rhombohedral SnPbTe2 [R-3m, #166] by perturbation theory (r²SCAN) -> ε_∞ (AMSET input) 33.4
orthorhombic CrY2SbO7 [Imma, #74] by r2SCAN -> calculated E_gap 1.86 eV
triclinic Nb2LiO5 (01-2) [P1, #1] by r2SCAN (remark: may be polar) -> surface energy per unit area 0.91 J/m²
rhombohedral RuCu3O6 [R-3, #148] by r2SCAN -> volume 10.1 Å³ per atom
monoclinic NiAg2F6 (10-3) [P21/c, #14] by r2SCAN -> workfunction 7.04 eV
ilmenite SnZnO3 by r2SCAN -> static dielectric constant ε_0 13.8
cubic ZnNi6MgN2 [Fm-3m, #225] by r²SCAN with the coupling to phonons -> Sommerfeld constant from r2SCAN with any spin-orbit coupling correction included 23.09 mJ/(mol K²)
MgCrP2O7 [C2] by HSE06 (remark: the magnetic order is undecided) -> net magnetization 0.00 Bohr magnetons per atom
rhombohedral Al2Zn3SeS5 (11-23) [R3, #146] by r²SCAN+rVV10 -> surface energy per unit area 0.71 J/m²
orthorhombic MgGeN2 [Pna21], temperature: 300, mass of: Mg, mass: 65.4 by Boltzmann equation in r²SCAN, with Mg's mass set to 65.4 -> relative coherence contribution to the lattice thermal conductivity at 300 K (BTE, r2SCAN, one element's mass changed) 0.00 %, r2SCAN BTE 4ph share of heat-carrying phonon scattering at T = 300 K with mass substitution on one element 3.0 %, phonon mean free path at 50% cumulative lattice thermal conductivity at 300 K (BTE, r2SCAN, one element's mass changed) 327.3 nm, r2SCAN phonon thermal conductivity in the a direction at 300 K from Boltzmann transport theory with one element's mass artificially altered 54.26 W/mK, b-direction κ_ph at 300 K from the Peierls–Boltzmann equation at the r²SCAN level, with one element assigned a different atomic mass 56.06 W/mK, r²SCAN Boltzmann transport lattice thermal conductivity κ_lat along c at 300 K with an artificial mass for one element 57.71 W/mK
monoclinic ZnSrB2O5 [C2, #5] by r2SCAN -> largest principal value of the r2SCAN BTE lattice thermal conductivity tensor at 300 K 4.16 W/mK, κ_L (avg., isotopically pure, 300 K, r2SCAN-BTE) 3.03 W/mK, proportion of heat-carrying phonon scattering due to four-phonon interactions in an r2SCAN BTE calculation at 300 K 17.5 %, phonon mean-free-path at a normalised accumulated thermal conductivity of 0.5 at 300 K (Peierls–Boltzmann equation, r²SCAN) 22.0 nm, r2SCAN phonon thermal conductivity in the a direction at 300 K from Boltzmann transport theory 4.15 W/mK, b-axis κ_l at T = 300 K obtained by solving the BTE with the r²SCAN functional 2.70 W/mK
rhombohedral Hf7Ca2O16 [R-3, #148] by G₀W₀@r²SCAN, with spin-orbit coupling where it matters, at 300 K -> G0W0 hole density-of-states effective mass 3.93 m0